DFT results

| Compound | Symmetry | Theory | Remark | Result | measured |
|---|---|---|---|---|---|
| IrPtSi2 | Pmn21 | revTPSS | doubtful: the average over energy may be far from the value at the Fermi level itself, and can even change the other way | near-Fermi-level density of states (DOS, window half-width ≈ 0.4 eV) 0.146 states/eV per atom | - |
| hematite (diiron trioxide) | - | hybrid DFT (HSE06) | doubtful: the cells may be in different spin or electronic states, so their differences needn't come from the stated change | magnetic moment per atom 2.00 μ_B/atom | saturation moment per atom 0.002 μB (α (hematite), in a saturating field, along perpendicular to [111], weak ferromagnetic moment of canted antiferromagnet) |
| TaNbCN | I-4m2 | rev-vdW-DF2 | doubtful: it includes the strain energy of another functional's geometry | enthalpy of mixing ΔH_mix from the P4/mmm end members Nb2CN and Ta2CN -6.499 meV/atom | - |
| Li4BaSe2I2 | P4/mmm, #123 | DFT (PBE) | - | elastic stiffness c13 11.48 GPa; elastic stiffness c33 29.71 GPa; elastic stiffness c44 5.34 GPa | - |